DFT results

ordered Sc₀.₁₂₅Al₀.₈₇₅N [#8] was studied in a fit to the RPA's screening (on r2SCAN's bands), where its range-separation parameter μ equals 1.38 Å⁻¹.
ordered Mg₀.₂₅Zn₀.₇₅S [#215] was studied in a fit to the RPA's screening (on r2SCAN's bands), where its range-separation parameter μ equals 1.26 Å⁻¹.
B₆As [#166] was studied in a fit to the RPA's screening (on r2SCAN's bands), where its range-separation parameter μ equals 1.43 Å⁻¹.
Within a fit to the RPA's screening (on r2SCAN's bands), Al₆Ge₅ [#167] is found to have a range-separation parameter μ of 1.20 Å⁻¹.
Nb₂TiZnO₈ [#15] was studied in a fit to the RPA's screening (on r2SCAN's bands), where its range-separation parameter μ equals 1.43 Å⁻¹.
Within a fit to the RPA's screening (on r2SCAN's bands), ordered Mg₀.₄Cd₀.₂Zn₀.₄Te [#5] is found to have a range-separation parameter μ of 1.13 Å⁻¹.
HgCaO₂ [#166] was studied in a fit to the RPA's screening (on r2SCAN's bands), where its range-separation parameter μ equals 1.34 Å⁻¹.
LaSbS₃ [#14] was studied in a fit to the RPA's screening (on r2SCAN's bands), where its range-separation parameter μ equals 1.26 Å⁻¹.
Within a fit to the RPA's screening (on r2SCAN's bands), scheelite-type SrMoO4 [I41/a] is found to have a range-separation parameter μ of 1.39 Å⁻¹.
Within a fit to the RPA's screening (on r2SCAN's bands), GaBeCuSe₃ [#8] is found to have a range-separation parameter μ of 1.24 Å⁻¹.
Within a fit to the RPA's screening (on r2SCAN's bands), Cs₂GeSe₃ [#12] is found to have a range-separation parameter μ of 1.14 Å⁻¹.
HfMgN₂ [#166] was studied in a fit to the RPA's screening (on r2SCAN's bands), where its range-separation parameter μ equals 1.44 Å⁻¹.